compound; symmetry; system; functional; atomic volume [Å^3/atom]
La2AgGaSb4; P-4m2, no. 115; -; GGA-PBE; 27.4
ZrF; R-3m, no. 166; -; optB88-vdW; 16.6
Mg2HgSeTe2; I-4m2, no. 119; -; MACE-MPA-0 (machine-learned potential); 32.9
ordered Zr0.4Ti0.6N; C2/m, no. 12; +2.4% uniaxial strain parallel to [001]; SevenNet-l3i5 (machine-learned potential); 10.8